First-principles data

Task: estimate the r²SCAN+D4 result for Al2PAs (P3m1).
Answer: lowest optical phonon frequency at Γ (imaginary shown as negative) 66.47 1/cm

Q: What does LDA give for TaB2 (tantalum boride) (P6_3/mmc) (remark: doubtful: it includes the strain energy of another functional's geometry)?
A: The formation energy is -0.74 eV atom⁻¹.
Experiment gives TaB2 (hexagonal, P6/mmm) a formation enthalpy of -209.2 kJ/mol (298 K).

Task: estimate the PBEsol result for Co2PdNi2 (R-3m) (+2% biaxial strain in the (0001) plane).
Answer: lattice constant a 2.588 Å, lattice parameter c 30.28 Å, crystallographic density Dx 9.688 g/cm³, mean NN distance 2.456 Å, minimum first-shell distance around Pd 2.588 Å and maximum first-shell Pd–neighbour separation r_max 2.619 Å

Q: What does PBE give for cubic perovskite ZrBaO3 (-1.2% biaxial strain parallel to (110))?
A: The crystallographic density Dx is 6.160 g/cm³, the mean NN distance is 2.272 Å, the minimum first-shell distance around Ba is 2.956 Å, the maximum first-shell Ba–neighbour separation r_max is 3.016 Å and the out-of-plane strain normal to (110) is 0.815 %.
When unstrained ZrBaO3 (perovskite type, Pm-3m) is measured, the density is 6.232 g/cm³ (X-ray cell volume).